Q: What does PBEsol (partly with r2SCAN force constants) + T-matrix and Boltzmann transport give for molybdenum substituting for boron in cubic BAs (-1 charge state, excluding phonon scattering by free carriers) (remark: the same calculation in r2SCAN missed its lab check on dopants that give free carriers; from a small supercell, whose images affect the defect strongly)?
A: The lattice thermal conductivity at 300 K (1e17 defects/cm³) is 1230 W/(m K), the lattice thermal conductivity at 300 K (1e18 defects/cm³) is 1030 W/(m K), the lattice thermal conductivity at 300 K (1e19 defects/cm³) is 469 W/(m K), the lattice thermal conductivity at 300 K (1e20 defects/cm³) is 127 W/(m K) and the lattice thermal conductivity at 300 K (1e21 defects/cm³) is 40.1 W/(m K).